{"formula": "SrCdSn2O6", "sg": "R3, No. 146", "xc": "WC", "remark": "doubtful: it includes the strain energy of another functional's geometry", "enthalpy of mixing ΔH_mix from the R-3 end members CdSnO3 and SrSnO3 [meV/atom]": -2.987}